Computed values

rev-vdW-DF2 run on Si_Mo with an adjacent S vacancy in freestanding single-layer 2H-MoS2 (remark: not checked against measurements) finished: E_bind for neutral defects (positive = bound) = 1.78 eV